With HSE06+D3(BJ), we obtain for AgSb2F12 (P-1) (+1.6% biaxial strain in the (001) plane, other dimensions held) a calculated band gap of 0.0 eV.

With hybrid DFT (HSE06), we obtain for triclinic Fr₃CuAg₂Bi₂ (P1̄, no. 2) (P-1 order with 67% unlike pairs) a calculated band gap of 1.5 eV.